PBEsol ΔSCF on r2SCAN+rVV10 geometries predicts that a C atom (in C4F5; bonded to 2 F and 2 C) of reacted hexafluorobutadiene (split into C5H3F5 (with CH3 from the slab, with no bond to the surface) and F (on Si)) on CH3-functionalized a-SiO2 with 4.1 Si-CH3 sites per nm² (coverage 0.69 per nm²) (remark: its lab check passed, but had no case like this; one small patch, and a learned potential made the glass; other products may be lower) has a core-level C 1s binding energy (from the vacuum level of the adsorbate-free surface, calibrated to one measured line) of 295.34 eV.

PBEsol ΔSCF on r2SCAN+rVV10 geometries gives a C atom (bonded to 2 H, O and C; one of 4 alike) of intact adsorbed Si(OEt)4 on bare Mo(110) surface (coverage 0.89 per nm²) (remark: its lab check passed, but had no case like this; partly dissociated, with a bond stretched by over 18%) a core-level C 1s binding energy (from the Fermi level, calibrated to one measured line) of 286.34 eV.

HSE06 ΔSCF on r2SCAN+rVV10 geometries gives a C atom (bonded to 3 H and C; the higher in binding energy of 2 such) of intact adsorbed iPrOH on amorphous HfO2 with 6.7 OH per nm² (coverage 0.84 per nm²) (remark: its lab check passed, but had no case like this; one small patch, and a learned potential made the glass) a core-level C 1s binding energy (from the vacuum level of the adsorbate-free surface, calibrated to one measured line) of 289.92 eV.

HSE06 ΔSCF on r2SCAN+rVV10 geometries gives a C atom (bonded to 3 H and O; one of 4 alike) of intact adsorbed Sn(OMe)4 on hydroxylated α-Al2O3(0001), with 15.3 bridging OH per nm² (coverage 0.73 per nm²) (remark: its lab check passed, but had no case like this) a core-level C 1s binding energy (from the vacuum level of the adsorbate-free surface, calibrated to one measured line) of 290.57 eV.

r2SCAN ΔSCF on r2SCAN+rVV10 geometries gives a C atom (bonded to H and 2 C, and to Ni of the surface; one of 2 alike) of intact adsorbed pyridine on clean (010) face of orthorhombic NiSi (Pnma, shortest axis b) (coverage 0.89 per nm²) (remark: its lab check passed, but had no case like this; the thin slab distorts; the surface is metastable, as it has a lower form) a core-level C 1s binding energy (from the Fermi level, calibrated to one measured line) of 284.53 eV.

HSE06 ΔSCF on r2SCAN+rVV10 geometries predicts that a C atom (in C2H5; bonded to 2 H and C, and to Si of the surface) of reacted GaEt3 (split into C4H10Ga (on Si) and C2H5 (on Si)) on clean (100) surface of silicon with p(2×2) ordering of buckled dimers (coverage 0.85 per nm²) (remark: its lab check passed, but had no case like this; other products may be lower) has a core-level C 1s binding energy (from the vacuum level of the adsorbate-free surface, calibrated to one measured line) of 289.23 eV.

HSE06 ΔSCF on r2SCAN+rVV10 geometries predicts that a C atom (bonded to 3 H and C; one of 2 alike) of intact adsorbed AlMe2(OiPr) on amorphous InGaZnO4 surface with OH at an areal density of 6.9 nm⁻² (coverage 0.86 per nm²) (remark: its lab check passed, but had no case like this; one small patch, and a learned potential made the glass; the surface is metastable, as it has a lower form; a bond of the surface opens) has a core-level C 1s binding energy (from the vacuum level of the adsorbate-free surface, calibrated to one measured line) of 289.47 eV.

PBEsol ΔSCF on r2SCAN+rVV10 geometries predicts that a C atom (in C8H8O2Ru; bonded to 2 H and 2 C; one of 2 alike) of reacted tricarbonyl(1,3-cyclohexadiene)ruthenium (split into C8H8O2Ru (on Ru) and CO (on Ru)) on bare Ru(0001) (coverage 0.99 per nm²) (remark: its lab check passed, but had no case like this; other products may be lower; a charge-transfer final state, so the main line may lie higher) has a core-level C 1s binding energy (from the Fermi level, calibrated to one measured line) of 284.56 eV.